DFT results

## Ta2O5 [Pmmn], +2% uniaxial strain along [001]
r²SCAN results
cell parameter a: 3.829 Å
length of lattice vector b: 12.93 Å
cell parameter along the c axis: 3.954 Å
theoretical density: 7.496 g/cm3
average nearest-neighbor distance: 1.882 Å
maximum distance from O to its first-shell neighbors: 2.191 Å
experimental value: unstrained Ta2O5 (phase not stated): density = 7.93 g/cm³ (298 K)